First-principles data

Q: What does LDA give for Mg2Hg2PbGe3As8 in C2 (remark: doubtful: it includes the strain energy of another functional's geometry)?
A: The formation energy is -0.09 eV/atom.

Q: What does GGA-PBEsol give for Ir2Co4Pt in Imm2?
A: The formation energy is 0.01 eV/atom.

Task: estimate the WC result for FeGa₂Al₆ in P-62m, No. 189 (remark: doubtful: it includes the strain energy of another functional's geometry).
Answer: formation energy -0.12 eV/atom

Task: estimate the optPBE-vdW result for HfZrTiSe₆ in Cm, No. 8 (remark: doubtful: it includes the strain energy of another functional's geometry).
Answer: formation energy -1.29 eV/atom

Task: estimate the SevenNet-l3i5 (machine-learned potential) result for Pd20Te7 in R-3.
Answer: formation energy -0.30 eV/atom

Q: What does r²SCAN give for Zr₃Mn₂Au in P4/mmm, No. 123?
A: The formation energy is -0.14 eV/atom.

Q: What does vdW-DF3-opt2 give for BaSr₄Ca in P4/mmm, No. 123 (remark: doubtful: it includes the strain energy of another functional's geometry)?
A: The formation energy is 0.02 eV/atom.

Q: What does optB86b-vdW give for YAu₂Ga₂ in I4/mmm, No. 139 (remark: doubtful: it includes the strain energy of another functional's geometry)?
A: The formation energy is -0.60 eV/atom.

Task: estimate the rVV10 result for TiVSn₂S₈ in P2/m, No. 10.
Answer: formation energy -0.78 eV/atom

Q: What does GGA-PBEsol give for MgAgCu₂ in I4/mmm, No. 139?
A: The formation energy is -0.04 eV/atom.

Task: estimate the PET-OMat-S (machine-learned potential) result for Cs2SnBrI3 in Immm.
Answer: formation energy -1.32 eV/atom

Task: estimate the vdW-DF-C09 result for ZnCdGe₂N₄ in Pc, No. 7 (remark: doubtful: it includes the strain energy of another functional's geometry).
Answer: formation energy -0.39 eV/atom

Task: estimate the HSE result for PbBi₂Po₄ in R-3m, No. 166 (remark: doubtful: it includes the strain energy of another functional's geometry).
Answer: formation energy -0.22 eV/atom

Task: estimate the GGA-PBEsol result for Ag₄Te₃SeS₂ in Cm, No. 8.
Answer: formation energy 0.02 eV/atom

Q: What does optPBE-vdW give for Fe₃Ga₂Ge₄ in Cmcm, No. 63 (remark: doubtful: it includes the strain energy of another functional's geometry)?
A: The formation energy is -0.01 eV/atom.

Task: estimate the PET-OMAD-S (machine-learned potential) result for Sc₆IrTeSe in P-62c, No. 190.
Answer: formation energy -0.93 eV/atom